{"formula": "sulfur–copper neutral-atom pair in isolation", "case": "head-on approach along the lowest potential curve found, at the stated c.m. energy", "xc": "scalar-relativistic MP2", "remark": "not checked against measurements", "minimum approach distance at an energy of 1000 eV [angstrom]": 0.4808}
{"formula": "hafnium–rhenium neutral-atom pair in isolation", "case": "head-on approach along the lowest potential curve found, at the stated c.m. energy", "xc": "scalar-relativistic ωB97M-V", "remark": "not checked against measurements; lacks spin-orbit coupling, which matters here", "minimum approach distance at an energy of 1 eV [angstrom]": 1.820, "minimum approach distance at an energy of 3 eV [angstrom]": 1.738, "minimum approach distance at an energy of 10 eV [angstrom]": 1.586, "minimum approach distance at an energy of 30 eV [angstrom]": 1.408, "minimum approach distance at an energy of 100 eV [angstrom]": 1.185}